Si3Ge (P-4m2) at a substitutional C doping level of 1.5×10²¹/cm³ (4.17% of Si positions), ordered alloy, periodic array of neutral dopants, site beside 4 Si, at the undoped r2SCAN lattice, site symmetry -42m, no spin-orbit coupling; HSE06 on r2SCAN geometries (remark: not checked against measurements; another form is close in energy, and other methods may prefer it); relative conduction band velocity at E_F assuming one electron per dopant (doped over undoped, with the dopant-array band-folding correction): 0.96; conduction-band unfolding weight at the nominal Fermi energy for one electron per impurity: 92 %; C-derived fraction of the conduction band (CB) at the nominal Fermi level for one electron per impurity: 1.8 %; CB weight on replaced host atom (undoped, at E_F for n = N_dopant): 2.1 %
Cl_i in a-Ga2O3, site where it sits as a chloride ion in charge state -1, Cl bonded to two Ga atoms at 2.31 and 2.35 Å, E_F at the CBM, relative to ½Cl2; HSE06 (remark: a learned potential made the glass; not checked against measurements; one site in one model); formation energy of the defect in the -1 charge state: -1.45 eV
the gas-phase ion-pair formation e⁻ + NbI4 → NbI3⁺ + I⁻ + e⁻; r2SCAN-D4//ωB97X-D3(BJ) (remark: not checked against measurements); E_th (thermochemical, 0 K): 7.20 eV
GaAl7N8 (Cm), As on Ga's site, an ordered alloy, in the growth that favours it most, with chemical potentials relative to the elements of -0.64 eV for As and -0.27 eV for Ga; r2SCAN with HSE06 band edges (remark: not checked against measurements); formation energy (charge +2, Fermi level at VBM): -1.34 eV; formation energy (charge +1, Fermi level at VBM): 2.06 eV; formation energy (charge 0, Fermi level at VBM): 5.15 eV; formation energy (charge -1, Fermi level at VBM): 9.72 eV; formation energy (charge -2, Fermi level at VBM): 14.35 eV; formation energy with the Fermi level at midgap: 3.89 eV
Sn-doped Si (Fd-3m, 3.9×10²⁰ cm⁻³, 0.781 at.% substitutional Sn), neutral dopants in a periodic supercell, undoped r2SCAN lattice parameters; r²SCAN (remark: not checked against measurements); calculated shift in band-gap energy when only the dopants' lattice strain is included: 0.008 eV
antipolar orthorhombic (Pbca) HfO2 with Se on 6.25% of the anion sites, unstrained Hf32O60Se4 supercell; r2SCAN+rVV10; effective coordination number (ECN) of Hf: 6.4; average first-shell bond length of Hf: 2.147 Å; effective coordination number (ECN) of O: 3.4; average first-shell bond length of O: 2.141 Å; effective coordination number (ECN) of Se: 4.2; average first-shell bond length of Se: 2.621 Å
otherwise hydrogen-covered silicon (001)-(2×1) surface, reaction SiH2Cl2(g) → SiH2Cl* + Cl* (dissociative adsorption; SiH2Cl goes to the Sn atom and Cl to the Si atom) at the two atoms of one dimer (bare Si and bare Sn), A = 2.36 nm² per surface cell; HSE06-D3(BJ)//r2SCAN+rVV10 with a ωB97M-V cluster correction (remark: not checked against measurements); E_ads before reaction (negative = bound): -0.55 eV; E(product) − E(separated reactants): -1.95 eV
one Bi atom on free-standing monolayer GaSe with one Se vacancy in the upper face, where it lands from above; r2SCAN+rVV10 (remark: this method missed its lab check); out-of-plane position relative to the sheet center plane: 2.97 Å
amorphous In-Ga-Zn oxide (In:Ga:Zn = 2:1:2), H atom (neighbours Zn at 1.86 Å (which has 3 O), In at 1.93 Å (5 O), In at 2.23 Å (5 O); nearest O at 2.35 and 2.56 Å) at an O vacancy holding one H (charge 0; as H on metal; the missing O was bonded to 2 In and 2 Zn; nearest metals Zn at 1.9 Å, In at 2.1 Å, In at 2.3 Å, Zn at 2.4 Å and Ga at 2.7 Å); HSE06 on r2SCAN geometries (remark: not checked against measurements; a learned potential made the glass; it may ionize in a larger cell; this form is never the stable one in HSE06); isotropic hyperfine constant A_iso of ¹H: -2 MHz; principal value of A(¹H) with the smallest magnitude: 0.8 MHz; intermediate-magnitude principal value of the ¹H hyperfine tensor: -3.1 MHz; ¹H hyperfine coupling tensor principal component (largest in magnitude): -3.7 MHz
an extra Ir atom in amorphous Si3N4, charge +1, Fermi level at mid-gap, mean over cells' lowest sites; HSE06 on r2SCAN geometries (remark: not checked against measurements; a learned potential made the glass; the guest binds to a flaw of the glass in some cells); solution energy referenced to the isolated Ir atom: -4.00 eV
ordered PbZr0.5Ti0.5O3 (R3m, rhombohedral), W_Pb center, site 3a, first coordination shell 9 × O, average site–O distance 2.77 Å; r2SCAN with HSE06 band edges (remark: spin-orbit coupling matters here, and is left out; less sure for a partly filled d or f shell; the host's gap is unsure); charge-state transition level (0/+2) referenced to the VBM: 2.86 eV; charge-state transition level (0/+2) under the CBM: 1.02 eV; charge-state transition level (−2/0) referenced to the VBM: 3.13 eV; charge-state transition level (−2/0) under the CBM: 0.75 eV
gas-phase DI channel e⁻ + TaCl5(C2H4) → 2e⁻ + TaCl4(C2H4)⁺ + Cl; B2GP-PLYP-D3(BJ)//ωB97X-D3(BJ) (remark: not checked against measurements); E_th (thermochemical, 0 K): 10.57 eV